Task: estimate the LAK on r2SCAN geometries result for an O atom (bonded to 1 In and 2 Ga at 1.86 to 2.23 Å) in amorphous InGaZnO4 of low density (4.75 g/cm³) (defect-free, quenched sample 5) (remark: such values missed their lab check; a learned potential made the glass).
Answer: quadrupole coupling C_Q of ¹⁷O 4.48 MHz